Relaxed structures from a DFT study of interstitial O near the interface of amorphous HfO2 on amorphous Al2O3

They can include metastable forms and reference structures, such as a clean host or a free molecule. Learned potentials proposed many of the starting structures, and made any amorphous part.

A periodic cell (Al52Hf40O159, charge +2), relaxed in r2SCAN:
251
Lattice="11 0 0 0 11 0 0 0 23.3476" pbc="T T T"
Al 3.297 7.171 0.042
O 0.761 4.509 0.156
Hf 0.042 6.541 0.244
Hf 1.194 9.505 0.339
Hf 4.704 2.292 0.44
O 2.419 0.166 0.55
O 9.676 3.059 0.522
O 3.747 5.468 0.56
O 7.003 7.264 0.638
Hf 8.184 1.809 0.79
Hf 4.494 10.001 1.004
O 9.99 8.178 1.148
Hf 8.024 8.924 1.081
O 1.722 7.612 1.187
O 4.396 7.847 1.355
O 7.509 5.023 1.483
O 8.581 10.946 1.468
O 0.985 1.922 1.679
Hf 5.404 5.84 1.799
O 6.294 9.829 1.824
O 5.108 3.758 1.946
O 4.413 1.147 2.016
O 10.22 5.637 2.013
Hf 0.087 3.748 2.142
O 0.835 9.857 2.343
O 7.09 1.765 2.629
O 3.41 9.934 2.694
Hf 2.337 0.721 2.761
O 1.67 4.376 3.035
Hf 2.903 7.978 3.084
Hf 10.657 8.307 3.12
Hf 8.441 5.252 3.214
O 8.433 9.018 3.166
O 3.931 6.273 3.34
Hf 7.391 10.882 3.364
O 9.544 3.474 3.504
O 6.623 6.436 3.486
Hf 5.291 2.622 3.644
O 1.181 7.152 3.7
O 3.475 1.823 4.135
O 9.391 6.931 4.176
O 7.105 4.003 4.339
O 8.959 0.562 4.496
O 1.249 0.85 4.452
O 4.5 4.2 4.611
Hf 2.596 5.151 4.58
Hf 7.455 7.923 4.719
O 6.355 9.747 4.735
Hf 8.39 2.529 5.033
O 3.19 8.478 4.998
O 10.758 9.138 4.955
O 6.441 1.585 5.167
Hf 10.743 0.086 5.467
O 1.882 3.512 5.568
Hf 5.71 5.53 5.619
O 7.724 6.101 5.846
O 5.723 7.559 5.823
O 1.293 6.043 6.031
Hf 4.635 9.277 6.013
O 4.167 0.259 6.077
Hf 2.613 1.63 6.074
O 10.012 5.076 6.123
Hf 10.477 7.182 6.078
O 10.285 2.088 6.184
O 8.578 8.607 6.215
O 3.801 5.812 6.477
O 1.417 0.024 6.835
O 8.086 3.164 6.911
O 4.305 2.813 6.991
Hf 0.602 4.122 6.999
Hf 5.648 1.241 7.175
O 0.876 8.211 7.301
O 9.905 10.62 7.405
O 7.713 0.806 7.54
O 6.244 5.014 7.536
Hf 8.394 5.093 7.517
Hf 2.526 6.941 7.59
Hf 7.927 9.818 7.592
O 5.871 10.096 7.68
O 1.592 2.421 7.831
O 3.679 8.676 7.831
O 9.575 6.909 7.869
Hf 9.416 1.787 8.069
Hf 0.671 9.942 8.348
O 10.05 3.802 8.425
O 1.474 5.339 8.392
Hf 4.809 4.053 8.591
O 3.879 0.783 8.67
O 5.967 2.4 8.899
O 4 5.989 9.298
O 0.008 0.806 9.366
O 8.437 9.232 9.38
Hf 4.298 9.899 9.391
Hf 2.205 1.654 9.624
O 8.363 5.473 9.573
O 3.14 3.547 9.688
O 2.139 10.335 9.757
Hf 9.422 7.288 9.87
O 1.987 7.366 9.895
O 0.014 8.654 9.948
O 8.867 2.158 9.999
O 5.841 8.435 10.005
Hf 2.089 5.252 10.304
O 5.855 10.935 10.422
O 0.773 3.731 10.535
Hf 9.58 4.021 10.528
Hf 5.587 1.895 10.84
O 5.574 4.021 10.773
Hf 4.662 7.071 10.887
O 10.581 6.014 10.987
Hf 7.269 9.605 11.069
O 3.707 1.51 11.231
O 3.643 8.833 11.151
Hf 10.186 0.847 11.286
Hf 1.533 8.916 11.399
O 8.416 7.869 11.502
O 1.283 1.42 11.597
O 8.248 0.268 11.76
O 3.201 6.008 11.973
O 6.212 6.452 12.033
O 10.175 2.69 12.13
O 8.247 4.382 12.052
Al 6.52 4.69 12.063
O 10.965 10.102 12.089
Al 0.888 3.152 12.223
Al 2.746 1.199 12.723
O 6.463 2.074 12.667
Al 10.768 6.257 12.766
O 1.119 7.458 12.839
Al 7.541 7.306 12.971
O 6.849 9.076 12.992
O 0.692 4.767 13.06
O 2.131 10.406 13.183
Al 8.115 1.309 13.318
O 2.272 2.902 13.346
O 9.094 6.29 13.534
O 4.258 0.61 13.61
Al 2.756 6.632 13.633
O 9.817 0.707 13.666
O 6.557 4.552 13.854
O 3.622 8.192 13.941
Al 0.319 10.651 13.874
Al 8.358 4.498 13.978
Al 5.624 1.531 14.165
Al 3.598 10.001 14.24
O 8.623 2.767 14.294
O 7.014 0.451 14.514
O 4.364 5.883 14.563
Al 1.544 4.098 14.654
O 6.811 7.266 14.692
Al 6.84 9.684 14.665
O 0.885 1.187 14.835
Al 10.229 2.093 14.882
Al 4.973 7.541 15.026
Al 5.376 4.581 15.141
O 1.92 5.858 15.055
O 10.764 9.643 15.213
O 10.85 3.785 15.307
O 5.181 9.489 15.308
O 5.217 2.758 15.381
O 8.176 9.134 15.693
O 3.074 10.831 15.747
O 8.429 5.128 15.76
Al 8.232 7.208 15.857
Al 2.18 1.365 16.022
O 2.417 3.212 15.968
O 9.998 7.021 16.131
O 9.699 1.202 16.321
Al 10.237 5.13 16.402
Al 9.258 10.422 16.372
Al 10.953 8.456 16.501
Al 2.221 6.321 16.799
O 5.08 7.196 16.794
O 3.682 7.702 16.777
O 5.838 4.718 16.916
Al 4.245 10.246 16.988
Al 5.53 2.54 17.174
O 1.445 7.922 17.208
O 0.701 5.486 17.348
O 5.277 0.787 17.416
O 7.294 2.86 17.444
Al 7.655 4.76 17.389
O 7.553 6.854 17.499
O 7.961 0.069 17.582
Al 8.603 1.716 17.56
O 2.442 1.567 17.734
O 10.246 9.671 17.65
Al 2.541 3.423 17.764
O 3.197 5.24 17.845
O 9.559 4.368 17.935
O 5.488 9.442 18.043
Al 6.133 7.836 18.197
O 2.891 10.105 18.2
O 4.344 3.196 18.424
Al 4.883 5.08 18.446
Al 6.464 10.837 18.405
Al 2.125 8.637 18.672
O 1.174 3.593 18.932
Al 0.135 5.11 19.061
O 9.212 1.985 19.169
O 7.653 5.035 19.215
Al 10.661 10.359 19.232
Al 2.604 0.538 19.25
O 5.427 6.615 19.269
Al 8.131 6.759 19.439
O 7.444 8.472 19.408
O 0.779 0.663 19.552
Al 8.849 3.742 19.609
O 9.848 6.745 19.572
O 0.687 9 19.677
O 1.191 6.263 19.957
O 3.079 7.935 19.952
O 6.649 0.49 20.055
Al 0.911 2.356 20.197
O 5.347 4.432 20.247
O 2.685 2.028 20.279
Al 3.954 3.225 20.368
O 9.366 10.644 20.373
Al 8.269 1.209 20.532
O 10.311 4.149 20.548
Al 0.094 7.562 20.489
O 3.741 10.682 20.53
Al 2.734 6.323 20.806
O 7.843 2.97 20.869
Al 5.716 6.059 21.033
O 3 4.545 21.145
Al 3.968 8.914 21.145
Al 7.221 8.667 21.162
Al 5.253 0.323 21.259
O 7.363 6.877 21.257
O 5.029 2.24 21.413
O 5.663 9.391 21.47
Al 6.377 3.448 21.624
O 4.331 6.975 21.748
O 0.479 2.401 21.938
Al 9.537 10.547 22.13
O 0.075 8.112 22.183
O 8.493 0.951 22.301
Al 10.382 3.855 22.377
O 6.3 5.028 22.447
O 1.938 6.363 22.438
O 8.345 9.254 22.419
O 9.454 5.535 22.699
O 3.12 8.979 22.787
Al 2.517 4.571 22.917
O 0.071 10.926 22.867
O 5.147 0.379 23.034
O 2.833 2.807 23.25
Al 7.732 5.835 23.154
Al 1.365 1.558 23.285
O 6.634 2.666 23.278

A periodic cell (Al52Hf40O159, charge -1, net moment 1 μB), relaxed in r2SCAN:
251
Lattice="11 0 0 0 11 0 0 0 23.3476" pbc="T T T"
Al 3.313 7.173 0.042
O 0.772 4.519 0.134
Hf 0.063 6.544 0.282
Hf 1.217 9.523 0.339
Hf 4.709 2.276 0.428
O 2.433 0.186 0.519
O 9.698 3.05 0.513
O 3.744 5.471 0.549
O 7.029 7.263 0.663
Hf 8.203 1.794 0.825
Hf 4.509 9.989 1.006
Hf 8.028 8.928 1.111
O 1.734 7.618 1.185
O 9.977 8.158 1.171
O 4.418 7.851 1.339
O 8.598 10.934 1.489
O 7.564 5.018 1.551
O 0.997 1.937 1.67
Hf 5.437 5.826 1.772
O 6.296 9.832 1.848
O 5.107 3.755 1.943
O 4.425 1.132 2.007
O 10.242 5.626 2.021
Hf 0.064 3.751 2.14
O 0.817 9.874 2.319
O 7.094 1.754 2.628
O 3.382 9.931 2.663
Hf 2.369 0.752 2.751
O 1.666 4.387 3.013
Hf 2.886 7.976 3.096
Hf 10.628 8.356 3.145
O 8.42 9.021 3.194
Hf 8.434 5.263 3.322
O 3.889 6.269 3.288
Hf 7.355 10.88 3.416
O 9.547 3.462 3.515
O 6.611 6.45 3.454
Hf 5.322 2.661 3.661
O 1.144 7.188 3.736
O 3.495 1.867 4.115
O 9.422 6.953 4.174
O 7.078 3.947 4.322
O 1.269 0.864 4.409
O 8.97 0.525 4.474
Hf 2.611 5.113 4.537
O 4.514 4.267 4.631
Hf 7.458 7.889 4.746
O 6.337 9.705 4.752
Hf 8.393 2.482 5.021
O 3.23 8.484 4.977
O 10.77 9.152 4.987
O 6.463 1.515 5.116
Hf 10.783 0.118 5.465
O 1.889 3.505 5.532
Hf 5.753 5.499 5.738
O 7.77 5.994 5.721
O 5.714 7.506 5.856
Hf 4.646 9.27 6.042
O 4.167 0.238 6.063
Hf 2.654 1.642 6.082
O 10.286 2.059 6.143
O 10.176 5.122 6.097
O 1.507 6.068 6.082
Hf 10.665 7.181 6.058
O 8.544 8.597 6.228
O 1.421 0.036 6.79
O 4.324 2.806 6.923
O 8.152 3.2 6.852
O 3.97 5.621 6.903
Hf 0.721 4.154 7.044
Hf 5.617 1.262 7.226
O 0.983 8.213 7.327
O 9.897 10.644 7.389
O 7.709 0.86 7.524
Hf 8.517 5.12 7.471
O 6.411 5.012 7.604
Hf 7.922 9.86 7.561
O 5.886 10.101 7.676
O 1.637 2.434 7.813
Hf 2.599 6.943 7.805
O 9.669 6.934 7.815
O 3.735 8.681 7.878
Hf 9.43 1.811 8.051
Hf 0.657 9.966 8.333
O 10.11 3.815 8.382
O 1.537 5.306 8.468
O 3.902 0.809 8.65
Hf 4.783 4.219 8.555
O 5.937 2.483 8.857
O 10.987 0.859 9.338
O 8.343 9.197 9.331
Hf 4.301 9.942 9.435
O 8.446 5.491 9.525
Hf 2.217 1.692 9.615
O 4.088 6.006 9.558
O 3.217 3.539 9.71
O 2.105 10.401 9.686
Hf 9.461 7.335 9.837
O 2.005 7.303 9.934
O 10.925 8.783 9.883
O 8.868 2.222 9.96
O 5.771 8.504 10.16
O 5.916 0.002 10.363
Hf 2.192 5.291 10.405
O 0.829 3.731 10.522
Hf 9.632 4.051 10.501
Hf 5.557 1.961 10.787
O 5.622 4.038 10.777
O 10.584 6.046 10.984
O 3.513 9.011 11.124
Hf 7.284 9.626 11.063
O 3.703 1.465 11.216
Hf 4.588 7.258 11.227
Hf 10.193 0.846 11.26
Hf 1.453 8.889 11.319
O 8.466 7.893 11.483
O 1.291 1.402 11.583
O 8.261 0.311 11.715
O 8.294 4.4 12.027
Al 6.583 4.765 11.988
O 6.3 6.507 12.041
O 10.191 2.679 12.111
O 10.946 10.123 12.096
Al 0.905 3.124 12.189
O 3.146 6.033 12.154
O 6.442 2.05 12.639
Al 2.753 1.133 12.708
Al 10.762 6.25 12.754
O 1.073 7.484 12.856
O 0.676 4.74 13.023
Al 7.603 7.361 12.993
O 7.051 9.145 13.036
O 2.124 10.383 13.199
Al 8.084 1.307 13.291
O 2.28 2.88 13.332
O 4.609 8.272 13.288
O 9.102 6.286 13.536
O 4.263 0.566 13.584
O 9.774 0.698 13.678
O 6.546 4.577 13.782
Al 2.647 6.68 13.784
Al 8.344 4.516 13.941
Al 0.315 10.647 13.853
Al 5.596 1.52 14.134
Al 3.596 9.934 14.242
O 8.589 2.782 14.271
O 6.996 0.473 14.525
Al 1.495 4.034 14.609
O 4.28 5.909 14.633
O 6.839 7.332 14.739
O 3.082 8.185 14.719
Al 6.848 9.699 14.708
O 0.868 1.206 14.796
Al 10.196 2.076 14.839
Al 5.332 4.58 15.015
O 1.735 5.788 15.075
Al 4.952 7.587 15.06
O 10.783 9.68 15.223
O 5.157 2.78 15.328
O 10.804 3.766 15.259
O 5.181 9.549 15.385
O 3.109 10.909 15.73
O 8.359 5.153 15.761
O 8.172 9.21 15.791
Al 8.233 7.274 15.909
Al 2.144 1.366 16.007
O 2.35 3.218 15.986
O 9.993 7.065 16.13
O 9.733 1.271 16.338
Al 10.082 4.968 16.402
Al 10.956 8.503 16.489
Al 9.233 10.522 16.451
O 5.767 4.793 16.778
Al 1.784 6.195 16.781
O 4.923 7.357 16.872
Al 4.31 10.354 16.955
Al 5.398 2.645 17.17
O 1.512 7.899 17.177
O 5.219 0.888 17.447
Al 7.543 4.666 17.37
O 7.125 2.856 17.477
O 0.385 5.437 17.48
O 7.558 6.928 17.53
O 7.994 0.25 17.604
Al 8.681 1.979 17.555
O 2.385 1.551 17.731
O 9.348 3.884 17.704
O 3.019 5.362 17.682
O 10.285 9.727 17.668
Al 2.53 3.395 17.787
Al 4.697 5.839 17.771
O 5.563 9.578 18.058
Al 6.149 7.949 18.175
O 2.939 10.078 18.155
Al 6.491 0.01 18.392
O 4.25 3.29 18.404
Al 2.132 8.65 18.673
O 1.207 3.615 19.003
O 7.777 5.052 19.141
Al 2.684 0.526 19.238
O 9.194 1.964 19.25
Al 0.22 5.12 19.233
O 5.432 6.612 19.217
Al 10.686 10.399 19.259
Al 8.147 6.785 19.395
O 7.469 8.501 19.43
O 0.859 0.645 19.609
Al 8.841 3.715 19.635
O 9.871 6.774 19.615
O 0.71 9.015 19.675
O 3.134 7.945 19.913
O 1.247 6.334 19.973
O 6.661 0.544 20.085
Al 1.069 2.325 20.219
O 2.814 2.025 20.258
Al 4.087 3.286 20.291
O 5.53 4.352 20.412
O 9.401 10.639 20.413
O 10.287 4.24 20.538
Al 0.109 7.603 20.52
O 3.785 10.654 20.518
Al 8.279 1.216 20.588
Al 2.805 6.343 20.809
O 7.937 3.012 21.009
Al 5.746 6.001 21.008
O 3.054 4.566 21.106
Al 4.017 8.911 21.136
O 7.362 6.84 21.215
Al 7.234 8.631 21.179
Al 5.266 0.343 21.272
O 5.053 2.224 21.467
O 5.697 9.387 21.501
Al 6.413 3.469 21.711
O 4.367 6.976 21.724
O 0.503 2.435 21.91
O 0.099 8.144 22.21
Al 9.542 10.521 22.162
O 8.475 0.905 22.345
Al 10.374 3.873 22.369
O 1.96 6.373 22.421
O 8.365 9.215 22.438
O 6.303 5.065 22.593
O 9.47 5.546 22.722
O 3.135 8.973 22.771
Al 2.539 4.578 22.884
O 0.077 10.945 22.878
O 5.172 0.36 23.048
O 2.836 2.819 23.244
Al 7.767 5.816 23.239
Al 1.373 1.581 23.281
O 6.652 2.657 23.34

A periodic cell (Al52Hf40O159), relaxed in r2SCAN:
251
Lattice="11 0 0 0 11 0 0 0 23.3476" pbc="T T T"
O 6.666 2.655 0
Al 3.331 7.18 0.043
O 0.794 4.527 0.144
Hf 0.088 6.554 0.279
Hf 1.24 9.533 0.346
Hf 4.717 2.273 0.429
O 2.455 0.193 0.532
O 9.717 3.062 0.519
O 3.758 5.477 0.555
O 7.071 7.275 0.673
Hf 8.229 1.807 0.828
Hf 4.54 9.986 1.012
Hf 8.072 8.936 1.112
O 1.769 7.632 1.179
O 10.031 8.186 1.169
O 4.448 7.845 1.339
O 8.63 10.947 1.497
O 7.585 5.023 1.55
O 1.017 1.938 1.682
Hf 5.457 5.81 1.762
O 6.331 9.832 1.848
O 5.126 3.751 1.933
O 4.446 1.14 2.021
O 10.268 5.643 2.023
Hf 0.116 3.768 2.155
O 0.853 9.894 2.333
O 7.131 1.76 2.645
O 3.42 9.926 2.668
Hf 2.372 0.732 2.762
O 1.695 4.391 3.046
Hf 2.94 7.961 3.082
Hf 10.69 8.344 3.146
O 8.459 9.025 3.191
Hf 8.471 5.261 3.308
O 3.955 6.26 3.32
Hf 7.403 10.882 3.401
O 9.581 3.473 3.523
O 6.631 6.442 3.478
Hf 5.319 2.626 3.64
O 1.204 7.182 3.699
O 3.502 1.828 4.133
O 9.451 6.954 4.177
O 7.113 3.964 4.321
O 1.278 0.858 4.442
O 8.99 0.545 4.497
O 4.533 4.201 4.608
Hf 2.647 5.141 4.596
Hf 7.484 7.909 4.734
O 6.385 9.738 4.764
Hf 8.411 2.505 5.026
O 3.234 8.488 4.974
O 10.797 9.149 4.984
O 6.466 1.544 5.14
Hf 10.787 0.101 5.479
O 1.915 3.506 5.564
Hf 5.745 5.532 5.613
O 7.771 6.033 5.747
O 5.766 7.556 5.854
O 1.366 6.045 6.047
Hf 4.657 9.261 6.027
O 4.184 0.24 6.066
Hf 2.644 1.624 6.09
O 10.082 5.082 6.117
Hf 10.555 7.172 6.08
O 10.305 2.08 6.175
O 8.601 8.584 6.225
O 3.846 5.799 6.505
O 1.43 0.013 6.827
O 8.117 3.168 6.884
O 4.335 2.798 6.966
Hf 0.655 4.129 7.009
Hf 5.659 1.231 7.16
O 0.94 8.191 7.322
O 9.908 10.618 7.399
O 7.733 0.816 7.495
O 6.298 4.995 7.508
Hf 8.44 5.101 7.475
Hf 7.93 9.826 7.565
Hf 2.581 6.923 7.655
O 5.886 10.108 7.685
O 1.604 2.426 7.824
O 3.713 8.672 7.844
O 9.615 6.91 7.854
Hf 9.429 1.793 8.062
Hf 0.651 9.926 8.344
O 10.072 3.805 8.407
O 1.496 5.337 8.421
O 3.86 0.793 8.644
Hf 4.855 4.047 8.564
O 5.988 2.372 8.882
O 4.097 5.91 9.294
O 10.989 0.815 9.359
O 8.387 9.231 9.358
Hf 4.288 9.936 9.396
O 8.379 5.476 9.534
Hf 2.203 1.655 9.596
O 3.183 3.515 9.676
O 2.116 10.341 9.727
Hf 9.434 7.323 9.855
O 10.992 8.679 9.909
O 8.853 2.181 9.975
O 2.225 7.294 9.985
O 5.784 8.447 10.021
Hf 2.174 5.217 10.317
O 5.862 10.954 10.394
O 0.781 3.748 10.523
Hf 9.582 4.04 10.499
O 5.607 4.001 10.735
Hf 5.583 1.906 10.829
Hf 4.499 7.145 10.867
O 10.547 6.046 10.997
Hf 7.236 9.593 11.05
O 3.706 1.493 11.222
O 3.629 8.985 11.183
Hf 10.177 0.827 11.271
Hf 1.518 8.885 11.328
O 8.377 7.866 11.485
O 1.278 1.419 11.583
O 8.236 0.265 11.739
O 8.23 4.415 12.017
Al 6.511 4.779 11.975
O 6.133 6.516 12.008
O 10.157 2.677 12.107
O 3.218 5.928 12.066
O 10.975 10.106 12.096
Al 0.868 3.14 12.191
Al 2.74 1.19 12.706
O 6.453 2.066 12.659
Al 10.751 6.26 12.762
O 1.143 7.445 12.844
O 0.634 4.741 13.039
Al 7.482 7.335 12.965
O 6.859 9.108 13.009
O 2.127 10.432 13.233
Al 8.087 1.306 13.294
O 2.255 2.903 13.332
O 9.055 6.306 13.528
O 4.26 0.631 13.6
O 3.939 8.28 13.58
O 9.781 0.706 13.668
Al 2.708 6.617 13.683
O 6.512 4.6 13.774
Al 8.316 4.524 13.923
Al 0.316 10.659 13.857
Al 5.61 1.56 14.16
O 8.577 2.79 14.269
Al 3.571 10.08 14.294
O 6.987 0.473 14.525
Al 1.477 4.044 14.614
O 4.296 5.964 14.637
O 6.779 7.33 14.744
Al 6.829 9.703 14.683
O 0.861 1.22 14.817
Al 10.188 2.089 14.844
O 3.056 8.202 14.843
Al 5.327 4.607 15.035
O 1.781 5.79 15.041
Al 4.972 7.576 15.197
O 10.796 9.673 15.212
O 5.155 2.808 15.349
O 10.795 3.774 15.268
O 5.152 9.531 15.359
O 8.169 9.208 15.737
O 8.344 5.172 15.752
O 3.122 10.969 15.775
Al 8.229 7.261 15.888
Al 2.122 1.408 16.039
O 2.34 3.242 15.998
O 9.994 7.063 16.117
O 9.717 1.269 16.328
Al 10.075 4.984 16.401
Al 9.22 10.518 16.443
Al 10.957 8.502 16.485
O 5.773 4.824 16.786
Al 1.793 6.189 16.756
O 4.896 7.355 16.952
Al 4.306 10.384 17.003
O 1.538 7.907 17.142
Al 5.397 2.656 17.191
Al 7.55 4.67 17.372
O 5.224 0.902 17.474
O 7.124 2.864 17.471
O 0.393 5.447 17.467
O 7.557 6.954 17.523
O 7.99 0.247 17.595
Al 8.678 1.983 17.552
O 9.344 3.895 17.692
O 3.018 5.37 17.683
O 10.278 9.727 17.657
O 2.405 1.577 17.753
Al 2.535 3.424 17.805
Al 4.702 5.809 17.839
O 5.58 9.583 18.046
Al 6.158 7.952 18.216
O 2.936 10.086 18.166
Al 6.504 0.015 18.409
O 4.264 3.335 18.417
Al 2.143 8.641 18.668
O 1.21 3.631 19.008
O 7.784 5.061 19.138
O 9.191 1.973 19.243
Al 0.225 5.14 19.231
Al 10.695 10.407 19.249
Al 2.688 0.537 19.26
O 5.453 6.611 19.255
Al 8.161 6.788 19.404
O 7.477 8.501 19.448
O 0.865 0.657 19.609
Al 8.849 3.724 19.64
O 9.887 6.774 19.605
O 0.716 9.016 19.652
O 3.153 7.953 19.912
O 1.264 6.349 19.964
O 6.678 0.549 20.094
Al 1.075 2.341 20.226
O 2.822 2.038 20.267
Al 4.099 3.294 20.313
O 5.545 4.358 20.434
O 9.416 10.649 20.408
O 10.296 4.248 20.538
Al 0.12 7.613 20.517
O 3.803 10.662 20.518
Al 8.295 1.225 20.596
Al 2.816 6.353 20.815
O 7.949 3.021 21.014
Al 5.761 6.005 21.039
O 3.066 4.578 21.109
Al 4.031 8.919 21.142
O 7.385 6.84 21.235
Al 7.253 8.633 21.199
Al 5.283 0.347 21.281
O 5.067 2.226 21.474
O 5.713 9.391 21.505
Al 6.429 3.473 21.728
O 4.378 6.985 21.735
O 0.515 2.446 21.916
O 0.12 8.155 22.202
Al 9.571 10.533 22.157
O 8.502 0.914 22.349
Al 10.392 3.882 22.378
O 1.973 6.38 22.423
O 8.394 9.226 22.438
O 6.315 5.074 22.618
O 9.495 5.559 22.723
O 3.157 8.984 22.775
Al 2.554 4.582 22.889
O 0.106 10.958 22.876
O 5.19 0.361 23.054
O 2.849 2.824 23.243
Al 7.793 5.83 23.237
Al 1.385 1.584 23.288
